Computed values

r2SCAN meta-GGA run on P solute at the Σ3 (112)[1-10] STGB in fcc Ir, areal solute density 1/0.72 nm⁻² (remark: not checked against measurements) finished: surface segregation energy from a substitutional site in bulk Ir, solute left at its as-cleaved site (negative if bound) = -3.95 eV